{"formula": "HgSc2Se4", "sg": "P-42m", "xc": "r2SCAN", "lowest q = 0 optical phonon frequency ν_opt (minus sign if imaginary) [1/cm]": 26.37}
{"formula": "AgCuMgSnTe4", "sg": "I-4", "case": "ε = +2% along [001], all other strain components zero", "xc": "PBEsol", "lowest q = 0 optical phonon frequency ν_opt (minus sign if imaginary) [1/cm]": 37.53}
{"formula": "Sr6SnO8", "sg": "Fm-3m", "xc": "rigid-ion Morse (force field)", "lowest q = 0 optical phonon frequency ν_opt (minus sign if imaginary) [1/cm]": 77.52}
{"formula": "ordered Ga0.5Al0.5P", "sg": "P-4m2", "case": "under an applied pressure of 4.5 GPa", "xc": "PBEsol", "lowest q = 0 optical phonon frequency ν_opt (minus sign if imaginary) [1/cm]": 105.7, "isotropic average of the lattice thermal conductivity tensor at 300 K [W/m·K]": 50.55, "phonon thermal conductivity κph in the plane normal to c at 300 K [W/m·K]": 52.95, "lattice thermal conductivity κL along c at 300 K [W/m·K]": 45.75, "isotopically pure lattice thermal conductivity κ_pure at 300 K, averaged over x, y and z [W/m·K]": 51.66}
{"formula": "BaAgSeF", "sg": "P4/nmm", "case": "ε = +3% along [100], all other strain components zero", "xc": "PBEsol", "lowest q = 0 optical phonon frequency ν_opt (minus sign if imaginary) [1/cm]": 45.91}
{"formula": "V2ZnPd5", "sg": "I4/mmm", "xc": "r2SCAN", "lowest q = 0 optical phonon frequency ν_opt (minus sign if imaginary) [1/cm]": 70.56}
{"formula": "Ca2ZnO3", "sg": "C2/m", "xc": "rigid-ion Morse (force field)", "lowest q = 0 optical phonon frequency ν_opt (minus sign if imaginary) [1/cm]": 90.55}
{"formula": "L12 MnPt3", "sg": "Pm-3m", "case": "+2% biaxial strain parallel to (111), zero out-of-plane strain", "xc": "MACE-MPA-0 (machine-learned potential)", "lowest q = 0 optical phonon frequency ν_opt (minus sign if imaginary) [1/cm]": 99.54}
{"formula": "YFI2", "sg": "P63/mmc", "xc": "rVV10", "lowest q = 0 optical phonon frequency ν_opt (minus sign if imaginary) [1/cm]": 17.36}
{"formula": "L12 CrPt3", "sg": "Pm-3m", "case": "-1.5% biaxial strain in the (001) plane", "xc": "BEEF-vdW", "lowest q = 0 optical phonon frequency ν_opt (minus sign if imaginary) [1/cm]": 109.6}
{"formula": "K2TlInO4", "sg": "P2/m", "xc": "r2SCAN", "lowest q = 0 optical phonon frequency ν_opt (minus sign if imaginary) [1/cm]": 94.63, "average ε∞": 4.064, "n∞ (orientational average)": 2.016}
{"formula": "TeSe2", "sg": "C2", "case": "ε = -3% along [010], all other strain components zero", "xc": "rVV10", "remark": "doubtful: it relaxed to a cell whose proportions differ from the given one's by over 8%", "lowest q = 0 optical phonon frequency ν_opt (minus sign if imaginary) [1/cm]": 92.00}
{"formula": "ScAuZnAl", "sg": "F-43m", "xc": "PET-OMAD-S (machine-learned potential)", "lowest q = 0 optical phonon frequency ν_opt (minus sign if imaginary) [1/cm]": 101.8}
{"formula": "Cu2Ga2SSe3", "sg": "C2", "xc": "r2SCAN", "lowest q = 0 optical phonon frequency ν_opt (minus sign if imaginary) [1/cm]": 67.07}
{"formula": "Ti4InAl", "sg": "P-6m2", "xc": "MACE-MPA-0 (machine-learned potential)", "lowest q = 0 optical phonon frequency ν_opt (minus sign if imaginary) [1/cm]": 60.88}
{"formula": "Cu3Au-type Pt3Sn", "case": "under biaxial strain of -0.5% in the (111) plane", "xc": "r2SCAN", "lowest q = 0 optical phonon frequency ν_opt (minus sign if imaginary) [1/cm]": 85.59}
{"formula": "BeO2 (beryllium peroxide)", "sg": "Pa-3", "case": "under biaxial strain of +2% in the (001) plane", "xc": "AM05", "lowest q = 0 optical phonon frequency ν_opt (minus sign if imaginary) [1/cm]": 287.1, "average ε∞": 3.784, "n∞ (orientational average)": 1.945}
{"formula": "TiSe3", "sg": "P21/m", "xc": "LDA", "lowest q = 0 optical phonon frequency ν_opt (minus sign if imaginary) [1/cm]": 46.88}
{"formula": "Ru2Ir", "sg": "P-6m2", "xc": "PET-OMat-S (machine-learned potential)", "lowest q = 0 optical phonon frequency ν_opt (minus sign if imaginary) [1/cm]": 75.30}
{"formula": "ordered In0.75Al0.25", "sg": "Cmmm", "xc": "r2SCAN", "lowest q = 0 optical phonon frequency ν_opt (minus sign if imaginary) [1/cm]": -32.76}
{"formula": "Rb2NiBr5", "sg": "I4mm", "case": "at the lattice parameters of Cs2NiBr5", "xc": "r2SCAN", "lowest q = 0 optical phonon frequency ν_opt (minus sign if imaginary) [1/cm]": 24.04}
{"formula": "LaPtI", "sg": "P-3m1", "case": "under biaxial strain of +1.5% in the (0001) plane", "xc": "MACE-MPA-0+D3(BJ) (machine-learned potential)", "lowest q = 0 optical phonon frequency ν_opt (minus sign if imaginary) [1/cm]": 35.55}
{"formula": "delta-GaSe", "sg": "P63mc", "case": "-2% uniaxial strain along [11-20]", "xc": "r2SCAN+D3(BJ)", "lowest q = 0 optical phonon frequency ν_opt (minus sign if imaginary) [1/cm]": 12.13}
{"formula": "PdPt2As2", "sg": "R-3m", "xc": "PBEsol", "lowest q = 0 optical phonon frequency ν_opt (minus sign if imaginary) [1/cm]": 50.11}